At the HISS level, Ga on As's site near the interface of Al2O3 on In0.5Ga0.5As(110) (3.1 Å into the In0.5Ga0.5As from interface 1, the upper (110) face of In0.5Ga0.5As against Al2O3, at a site bonded to 2 Ga + 2 In) (remark: one site in one model; the same calculation in HSE06 missed its lab check) shows a transition level above valence band of In0.5Ga0.5As (+2/0) of 0.13 eV.
At the PBE0-D3(BJ)//ωB97X-D3(BJ) level, the product complex of the gas-phase protolysis Ta((CH3)3CN)(N(CH3)2)3 + CH3CH(CH3)OH → Ta(CH3CH(CH3)O)((CH3)3CN)(N(CH3)2)2 + HN(CH3)2 (singlet) (remark: not checked against measurements) shows an enthalpy at 298 K relative to the separated reactants of -111.8 kJ/mol.